{"formula": "Zn_5/SiO₂(101) (α-cristobalite, 2.4 OSiMe3 nm⁻², 2.4 OH nm⁻²)", "case": "before reaction with the surface", "xc": "rev-vdW-DF2", "remark": "the same calculation in r2SCAN+rVV10 missed its lab check; an atom lies within the surface; the flat form may be barely stable, or a saddle; the flat form isn't level", "total energy difference, heaped or upright configuration minus flat-lying configuration [eV]": -0.43}
{"formula": "supported Fe_6 cluster on a single layer of MoSe₂", "case": "before reaction with the surface", "xc": "r2SCAN+rVV10", "remark": "this method missed its lab check; rests on an intact structure that is metastable against reacting with the surface; the flat form isn't level", "total energy difference, heaped or upright configuration minus flat-lying configuration [eV]": -1.58}